Computed values

compound	system	functional	remark	effective coordination number of Ti	largest displacement of Ti from its ideal site [Å]	mean bond length of Zr [Å]	shortest bond of Zr [Å]	effective coordination number of Zr	largest displacement of Zr from its ideal site [Å]
periodic (001) heterostructure of alternating CaTiO$_{3}$ and CaZrO$_{3}$ perovskite layers	1/1 cation-layer period, stress-free, P21 symmetry	r2SCAN+rVV10	not checked against measurements	5.5	0.13	2.080	2.063	6	0.02